DFT results

pre-reactive complex for gas-phase ligand exchange between WH₂(O)Cl₂ and BH₃ to form WH₃(O)Cl and BH₂Cl, singlet by ωB97X-D3(BJ) → B-Cl distance (bond that the reaction forms) 3.38 Å, B-Cl Mayer bond order (bond that the reaction forms) 0.00
pre-reaction complex of the gas-phase protolysis BCl₃ + CH₃SH → BCl₂SCH₃ + HCl, singlet by ωB97X-D3(BJ) → B-Cl distance (bond that the reaction breaks) 1.82 Å, B-Cl Mayer bond order (bond that the reaction breaks) 1.18, H-S distance (bond that the reaction breaks) 1.34 Å, H-S Mayer bond order (bond that the reaction breaks) 0.94, B-S distance (bond that the reaction forms) 2.01 Å, B-S Mayer bond order (bond that the reaction forms) 0.77
reactant complex of the gas-phase ligand exchange BCl3 + Si(CH3)3(N(CH3)2) → BCl2N(CH3)2 + SiCl(CH3)3, singlet by ωB97X-D3(BJ) → B-Cl distance (bond that the reaction breaks) 1.84 Å, B-Cl Mayer bond order (bond that the reaction breaks) 1.10, Si-N distance (bond that the reaction breaks) 1.88 Å, Si-N Mayer bond order (bond that the reaction breaks) 0.75, B-N distance (bond that the reaction forms) 1.63 Å, B-N Mayer bond order (bond that the reaction forms) 0.81
gas-phase reaction between WOF₄ and BCl₃ yielding the addition product W(BCl₂O)ClF₄ by ωB97X-D3(BJ) → B-Cl distance (broken bond, in the product) 3.80 Å, B-Cl Mayer bond order (broken bond, in the product) 0.00, W-Cl distance (new bond in the product) 2.27 Å, W-Cl Mayer bond order (new bond in the product) 1.19, B-O distance (new bond in the product) 1.36 Å, B-O Mayer bond order (new bond in the product) 1.12
saddle point for the gas-phase BCl₂NH₂ + NH₃ → BCl(NH₂)₂ + HCl protonolysis reaction, singlet path by ωB97X-D3(BJ) → B-Cl distance (breaking bond) 2.64 Å, B-Cl Mayer bond order (breaking bond) 0.40, H-N distance (breaking bond) 1.10 Å, H-N Mayer bond order (breaking bond) 0.71, B-N distance (forming bond) 1.55 Å, B-N Mayer bond order (forming bond) 0.97